Computed values

PBEsol run on copper indium oxide (CuInO2) in #156, (11-20) slab, 7.0 Å film (remark: doubtful: the gap is so narrow that the bands may be crossed or inverted) finished: calculated minimum direct band gap = 0.057 eV
PBEsol run on Ga5AlN6 in #156, Si_N (site 6 of 6), 5.56% Si (remark: doubtful: the moment doesn't fit the electron count, so bands are partly filled on this k-mesh) finished: total magnetic moment per cell = 0.751 Bohr magnetons, highest spin moment of any atom = 0.137 Bohr magnetons
PBEsol run on InGa5P3As3 in #8 finished: unit-cell edge length a = 13.19 Å, b-axis lattice constant = 3.965 Å, unit-cell edge length c = 11.25 Å, lattice parameter β (conventional cell) = 115.2 deg
r2SCAN run on In3P2As in #139 finished: electronic DOS in a window of about ±0.4 eV centered on the Fermi energy = 0.446 states/eV per atom
HSE06 run on B2Te5 in #87, (100) slab, 16.0 Å film finished: calculated band gap = 1.17 eV
PBEsol run on Hf3Se5S, sheet finished: ionization potential (IP) = 5.58 eV
r2SCAN run on TaP in I41md, (110) surface, 5.9 Å film finished: surface energy per unit area = 2.39 J/m²
PW91 run on Fe2Ni2AsP in #166 finished: magnetization M = 0.22 μ_B/atom
PBE+D3(BJ) run on CdCl2-type nickel iodide, two-dimensional structure, 3 layers (remark: not the ground state) finished: nearest-neighbor distance averaged over all atoms = 2.713 Å, thickness d from the bottommost to the topmost atom = 15.97 Å, average layer-to-layer distance = 6.472 Å
LDA run on YVS6 in #6, two-dimensional structure, 1 layer (remark: doubtful) finished: vacuum work function = 6.03 eV
PBE run on BaSr2Ti3O9 in #164, Sb_Ti (site 1 of 2), 1 in 9 (remark: doubtful) finished: ΔE_sub = 6.03 eV
PBEsol run on Li2GeO3 in Cmc21 finished: heat of formation = -2.03 eV atom⁻¹
vdW-DF-cx run on Ir3Pt in #65 finished: electronic DOS in a window of about ±0.4 eV centered on the Fermi energy = 1.232 states/eV per atom
PBE+D3(BJ) run on 2H-lanthanum dibromide, Sc_La, 1 in 8 finished: unit-cell edge length a = 4.026 Å, unit-cell edge length c = 13.63 Å, mean distance between the dopant and its 6 nearest neighbours = 2.782 Å, change in cell volume per atom = -2.707 %
PET-MAD-S 1.6 (machine-learned potential) run on HgZn2SeTe2 in #156 (remark: without LO-TO splitting) finished: ω_max(Γ) = 192 cm^-1
PBE run on WGeSi in I4mm, (110) surface, 4.6 Å film finished: electronic DOS in a window of about ±0.2 eV centered on the Fermi energy = 0.925 states/eV per atom
PBEsol run on Ag3In, (111) surface slab, about 10 Å thick, with Au for the outermost In (remark: doubtful) finished: electronic DOS in a window of about ±0.2 eV centered on the Fermi energy = 0.421 states/eV per atom
r2SCAN run on Ga4NAs2Sb in #25, Cd_Ga (next to 2 N), 1 in 16 finished: unit-cell edge length a = 3.842 Å, b-axis lattice constant = 7.900 Å, unit-cell edge length c = 5.496 Å, mean distance between the dopant and its 2 nearest neighbours = 2.435 Å, change in cell volume per atom = 0.921 %
PET-OMat-S (machine-learned potential) run on NaTl in Fd-3m, (001) surface, 9.3 Å film finished: surface energy per unit area = 0.31 J/m²
optB88-vdW run on WMoO6 in #38, two-dimensional structure, 2 layers (remark: doubtful) finished: vacuum work function = 8.26 eV
HSE06 run on PtS2 in P-3m1, sheet, 2 layers finished: ionization potential (IP) = 5.97 eV
PBEsol run on Y2HfB6 in R-3m finished: bulk modulus K = 200 GPa
LDA run on cubic perovskite barium titanate (remark: doubtful) finished: hole conductivity effective mass (directional harmonic mean) = 1.080 m_e
LDA run on MgGeO3 in C2/m, (001) surface, 18.7 Å film finished: ionization potential (IP) = 6.56 eV